Crystal & Case & Functional & Result \\
\hline
monoclinic polymorph of HfO2 (P21/c) with 50% overall cation-site Zr occupancy built up by filling adjacent cation layers in turn parallel to the bc plane of the polar phase & stress-free, Hf16Zr16O64 cell & r2SCAN+rVV10 & theoretical density 8.001 g/cc; effective polar-mode frequency 348 cm-1 \\
solid Fe(C7H16N3)2(tmeda) (C7H16N3 has SMILES CC(C)[N-]N=NC(C)(C)C) & molecular crystal, space group C2/c, 2 formula units per primitive cell & rev-vdW-DF2 & density ρ 1.198 g/cc; unit cell dimension along the unique axis 16.161 Å \\